We ran r2SCAN+rVV10 on a PdCoO2(01-12) (R-3m)/NbN(10-10) (P-6m2) stack and found that its work of separation is 2.60 J/m², its smallest cross-interface atomic separation is 1.98 angstrom and its Φ(PdCoO2) − Φ(NbN) is -0.476 eV.
When a PtSe2(0001) (P-3m1)/MgCl2(0001) (P-3m1) stack is calculated with r2SCAN+rVV10 (remark: this method failed a lab check: work of separation), the work of separation is 0.245 J/m².
When a SiC(110) (F-43m)/CaSc2O4(100) (Pnma) stack, lattice match 2 is calculated with r2SCAN+rVV10, the work of separation is 1.30 J/m², the smallest cross-interface atomic separation is 1.70 angstrom and the dipole potential step across the interface is 2.39 eV.
When an YAlO3(100) (Pnma)/HfO2(100) (Pca21) stack, lattice match 2 is calculated with r2SCAN+rVV10, the work of separation is 2.33 J/m², the smallest cross-interface atomic separation is 1.84 angstrom and the dipole potential step across the interface is -1.10 eV.
We ran r2SCAN+rVV10 on a Mg2Si(110) (Fm-3m)/CaCN2(01-12) (R-3m) stack and found that its work of separation is 0.744 J/m², its smallest cross-interface atomic separation is 2.18 angstrom and its dipole potential step across the interface is 1.43 eV.
We ran r2SCAN+rVV10 on Pnnm FeSe2(101) on Pm-3m BaZrO3(100) and found that its work of separation is 0.655 J/m², its smallest cross-interface atomic separation is 2.95 angstrom and its dipole potential step across the interface is -0.204 eV.
We ran r2SCAN+rVV10 on R-3 ZnPdF6(01-12) on P63/mmc MoS2(0001) and found that its work of separation is 0.298 J/m², its smallest cross-interface atomic separation is 2.76 angstrom and its dipole potential step across the interface is 2.08 eV.
When a Zr(0001) (P63/mmc)/ZrB12(100) (Fm-3m) stack, lattice match 2 is calculated with r2SCAN+rVV10, the work of separation is 4.92 J/m², the smallest cross-interface atomic separation is 2.22 angstrom and the Φ(Zr) − Φ(ZrB12) is -0.483 eV.
When a FeCo(110) (Pm-3m)/BAs(110) (F-43m) stack is calculated with r2SCAN+rVV10 (remark: this method failed a lab check: work of separation), the work of separation is 2.86 J/m².
We ran r2SCAN+rVV10 on P-4m2 CdZnTe2(100) [zincblende (110)] on F-43m BP(110) and found that its work of separation is 0.901 J/m², its smallest cross-interface atomic separation is 2.34 angstrom and its dipole potential step across the interface is -0.796 eV.
When Fm-3m Pt(110) on I41/amd HfSiO4(101), fit 2 is calculated with r2SCAN+rVV10 (remark: this method failed a lab check: work of separation), the work of separation is 1.46 J/m².
When a Ru5Si3(110) (Pbam)/V3B2(201) (P4/mbm) stack is calculated with r2SCAN+rVV10, the work of separation is 5.66 J/m², the smallest cross-interface atomic separation is 2.07 angstrom and the Φ(Ru5Si3) − Φ(V3B2) is 0.0829 eV.